vanadium(IV) oxide (VO2) [P63/mmc] by r2SCAN+D3(BJ) -> lowest optical phonon at the zone centre (negative if imaginary) 35.19 cm⁻¹
CaNi4S2O6 [P-3m1] by DFT-HSE06 -> highest zone-centre vibration of the computed cell 637.6 cm⁻¹, largest spin moment on one atom 0.948 μB
WRuAg2 [Amm2] by DFT-r2SCAN -> density 12.83 g/cm³, mean distance to the nearest neighbour 2.587 Å, lattice constant a 4.522 Å, lattice constant b 5.848 Å, lattice constant c 9.798 Å, mean distance from the Ag site to its 12 nearest neighbours 2.862 Å
Pt7Au [Fm-3m] by BLYP (remark: doubtful: it includes the strain energy of another functional's geometry) -> formation energy 0.11 eV/atom
TiTaHfAl5 [P4/mmm] by r2SCAN-L -> density of states within about 0.2 eV of the Fermi level 0.408 states/eV per atom
TaNb2C2 [Immm] by DFT-r2SCAN -> phonon-limited resistivity at 300 K 17.3 μΩ cm
CsRb2Au3Sb2 [R-3m] by DFT (LDA) -> mean electron effective mass 0.15 m_e
PdNiAuIn [Pmmm] by DFT-PBEsol -> bulk modulus 168 GPa
MgCu2Te2 [R-3m] by DFT-HSE06 -> formation energy -0.52 eV/atom
LaSeO [I4/mmm] by DFT-PBEsol (remark: without LO-TO splitting) -> highest zone-center phonon frequency 425 cm-1
Na2HgSiS3Te [Cm] by DD-RSH-CAM -> theoretical band gap 2.17 eV
CsRbCa2As2 [P4mm] by DFT-PBEsol -> formation energy -0.86 eV/atom
Cd3HgSTe3 [P3m1] by DFT-r2SCAN -> volume 32.7 Å³/atom
MgHgGe2As4 [I-4], +2.4% uniaxial strain along [001], other dimensions held by r2SCANh -> theoretical smallest direct gap 0.691 eV, energy relative to the unstrained cell 3.660 meV/atom, uniaxial stress, positive in tension 1.957 GPa
K4ZnNiSe4 [C2/m] by SevenNet-l3i5 (machine-learned potential) -> shear modulus (Hill average) 12.02 GPa, Young's modulus (Hill average) 31.24 GPa, highest zone-centre vibration of the computed cell 199.3 cm⁻¹, Poisson's ratio (Hill average) 0.300, longitudinal speed of sound in a polycrystal 3.437 km/s, transverse speed of sound in a polycrystal 1.838 km/s
Zr2Ta2CN [P2/m] by DFT-PBEsol -> volume 14.7 Å³/atom
ZrRhAs [F-43m] by GW (G0W0@HSE06) -> theoretical band gap 1.94 eV
AlPOTe2Se [P1] by DFT (LDA) (remark: doubtful: it includes the strain energy of another functional's geometry) -> formation energy -0.68 eV/atom
B2Al4P5As [P3m1], ε_biax = -0.75% in the (0001) plane by DFT-r2SCAN -> lowest optical phonon at the zone centre (negative if imaginary) 61.79 cm⁻¹
InGa3AlSb5 [Imm2] by DFT-r2SCAN -> hole mass (harmonic mean over directions) 0.077 m_e
Si6CSn3Ge2 [C2] by MS2 (remark: doubtful: it includes the strain energy of another functional's geometry) -> energy of mixing from Si6CGe5 and Si6CSn5 in the C2 structure 56.83 meV/atom
Y6Zn2AlIn3 [I4mm] by SG4 -> formation energy -0.47 eV/atom
BaAu2Ni [R-3m] by DFT-PBEsol (remark: without LO-TO splitting) -> highest zone-center phonon frequency 200 cm-1
CsYS2 [R-3m] by DFT-PBEsol (remark: without LO-TO splitting) -> highest zone-center phonon frequency 268 cm-1
dehydroxylated pyrophyllite (Al2Si4O11) by HSE06+D3(BJ) -> theoretical band gap 6.18 eV
KGaH2 [Cmcm] by DFT (LDA) (remark: doubtful: it includes the strain energy of another functional's geometry) -> formation energy -0.29 eV/atom
ordered Zn0.5Hg0.5Te [P3m1] by B1WC -> theoretical band gap 0.93 eV
VTlF3 [Pm-3m] by rSCAN -> largest spin moment on one atom 2.587 μB
HfSiO4 [I41/a], on the lattice of HfGeO4 by DFT-r2SCAN -> mean distance to the nearest neighbour 1.761 Å, mean distance from the Si site to its 4 nearest neighbours 1.675 Å
MnPtS4 [P-1] by DFT (LDA) (remark: doubtful: it includes the strain energy of another functional's geometry) -> formation energy -0.52 eV/atom
Na2Ni3Se4 [Fmmm] by MACE-MPA-0 (machine-learned potential) -> volume 20.3 Å³/atom
pyrite-type stannic oxide, +0.5% strain applied along the [111] axis by N12 -> energy relative to the unstrained cell 0.208 meV/atom, uniaxial stress, positive in tension 1.493 GPa